DFT results

- disilicon dinitride oxide (Si2N2O), recoiling Si atom, sinoite-type, a > b > c, 3 N + 1 O coordinated site, 200 atoms, T = 0 K, PKA direction [-0.32 1 -0.84], 36° off the closest bond, passing 1.0 Å from the O atom 3.6 Å ahead: r²SCAN molecular dynamics (remark: this method missed its lab check in oxides; the damage lies in a narrow window, as a stronger kick left none; from the kinematics of one head-on collision with a free atom) threshold H ion energy for any lasting displacement damage 441 eV, threshold He ion energy for any lasting displacement damage 135 eV, threshold B ion energy for any lasting displacement damage 73.5 eV, threshold F ion energy for any lasting displacement damage 61.3 eV, threshold Ar ion energy for any lasting displacement damage 60.9 eV, threshold As ion energy for any lasting displacement damage 74.4 eV